Simulation summary

r2SCAN ΔSCF on r2SCAN+rVV10 geometries run on bare (110)-oriented molybdenum surface, surface Mo atom (bonded to 10 Mo, and to C of the adsorbate; level with the adsorbate-free surface's top heavy atom; one of 2 alike) beside intact adsorbed pyridine, coverage 0.89 per nm² (remark: its lab check passed, but had no case like this) finished: Mo 3d5/2 binding energy (referenced to the Fermi level, calibrated to one measured line) = 227.68 eV, ΔE_B(Mo 3d5/2) relative to the substrate line = -0.22 eV, initial-state part of BE(Mo 3d5/2) − BE(substrate Mo 3d5/2) = -0.11 eV, final-state contribution to the Mo 3d5/2 core-level shift relative to the substrate peak = -0.11 eV
r2SCAN ΔSCF on r2SCAN+rVV10 geometries run on amorphous InGaZnO4 with 6.9 OH groups/nm², Mo atom (bonded to 6 F, and to O of the surface) of intact adsorbed MoF6, coverage 0.86 per nm² (remark: its lab check passed, but had no case like this; one small patch, and a learned potential made the glass; the surface is metastable, as it has a lower form; its calibration, in a metal, may not carry over; at best metastable, as a reacted form is lower; a bond of the surface opens; less sure, as electrons probably drifted into a level that the hole pulls down; functionals disagree widely; less sure for a transition metal in a compound) finished: Mo 3d5/2 core-level binding energy (CLBE, from the surface's pre-adsorption vacuum level, aligned to one measured peak) = 238.89 eV
r2SCAN ΔSCF on r2SCAN+rVV10 geometries run on clean (101)-oriented anatase-type TiO2 surface, Mo atom (in Cl3MoO; bonded to O and 3 Cl, and to O of the surface) of reacted MoOCl4 (split into Cl3MoO (on O and Ti) and Cl (on Ti)), coverage 0.86 per nm² (remark: its lab check passed, but had no case like this; its calibration, in a metal, may not carry over; other products may be lower; less sure, as electrons probably drifted into a level that the hole pulls down; functionals disagree widely; less sure for a transition metal in a compound) finished: Mo 3d5/2 core-level binding energy (CLBE, from the surface's pre-adsorption vacuum level, aligned to one measured peak) = 238.30 eV
RPBE ΔSCF on r2SCAN+rVV10 geometries run on clean NiSi(010) (Pnma setting, b the shortest axis), Mo atom (bonded to 6 F) of intact adsorbed MoF6, coverage 0.89 per nm² (remark: its lab check passed, but had no case like this; the thin slab distorts; the surface is metastable, as it has a lower form; partly dissociated, with a bond stretched by over 18%; its calibration, in a metal, may not carry over; at best metastable, as a reacted form is lower; about the mean of a spin-split line; less sure for a transition metal in a compound) finished: Mo 3d5/2 binding energy (referenced to the Fermi level, calibrated to one measured line) = 229.68 eV
r2SCAN ΔSCF run on Mo(110)/a-Al2O3/Mo(110), Mo atom (bonded to 2 O at 2.11 to 2.19 Å and 7 Mo at 2.68 to 3.18 Å; in the electrode's outer plane) in a stack (remark: atoms' shifts narrowly missed their lab check; one small model of the interface; the stack has a lower, rebuilt form) finished: Mo 3d5/2 binding energy relative to the Fermi level, calibrated to one measured line = 228.24 eV, Mo 3d BE shift vs. the electrode-interior average = 0.17 eV
HSE06 ΔSCF on r2SCAN+rVV10 geometries run on HfO2(-111) (monoclinic, clean surface), Mo atom (in F5Mo; bonded to 5 F, and to 2 O of the surface) of the adsorbed product of the step MoF6 → MoF5* + F*, coverage 0.76 per nm² (remark: its lab check passed, but had no case like this; its calibration, in a metal, may not carry over; the product may have lower forms; less sure, as electrons probably drifted into a level that the hole pulls down; functionals disagree widely; less sure for a transition metal in a compound) finished: Mo 3d5/2 core-level binding energy (CLBE, from the surface's pre-adsorption vacuum level, aligned to one measured peak) = 240.22 eV
HSE06 ΔSCF on r2SCAN+rVV10 geometries run on (101)-oriented α-cristobalite SiO2 with a single-silanol surface concentration of 4.9 × 10¹⁴ cm⁻², Mo atom (in Cl2HMoOS; bonded to O, 2 Cl and S, and to O of the surface) of the adsorbed product of the step O-MoOCl3* + H2S → O-MoOCl2(SH)* + HCl (earlier: MoOCl4 binds at O-H and loses Cl as HCl), coverage 0.61 per nm² (remark: its lab check passed, but had no case like this; its calibration, in a metal, may not carry over; the product may have lower forms; less sure, as electrons probably drifted into a level that the hole pulls down; functionals disagree widely; less sure for a transition metal in a compound) finished: Mo 3d5/2 core-level binding energy (CLBE, from the surface's pre-adsorption vacuum level, aligned to one measured peak) = 239.72 eV
r2SCAN ΔSCF on r2SCAN+rVV10 geometries run on NH2- and NH-covered beta-phase Si3N4(0001) (6.0 and 6.0 per nm², respectively), Mo atom (in F4H2MoN; bonded to 4 F and N, and to N of the surface) of the adsorbed product of the step N-MoF5* + NH3 → N-MoF4(NH2)* + HF (earlier: MoF6 binds at N-H and loses F as HF), coverage 0.67 per nm² (remark: its lab check passed, but had no case like this; its calibration, in a metal, may not carry over; the product may have lower forms; less sure, as electrons probably drifted into a level that the hole pulls down; functionals disagree widely; less sure for a transition metal in a compound) finished: Mo 3d5/2 core-level binding energy (CLBE, from the surface's pre-adsorption vacuum level, aligned to one measured peak) = 235.75 eV
LAK ΔSCF on r2SCAN geometries run on monoclinic HfO2(010) between Mo(110) electrodes with 5.6 more O per nm², Mo atom (bonded to 3 O at 2.05 to 2.25 Å and 7 Mo at 2.60 to 3.19 Å; in the electrode's outer plane) in a stack (remark: atoms' shifts narrowly missed their lab check; one small model of the interface) finished: Mo 3d5/2 binding energy relative to the Fermi level, calibrated to one measured line = 228.56 eV, Mo 3d BE shift vs. the electrode-interior average = 0.38 eV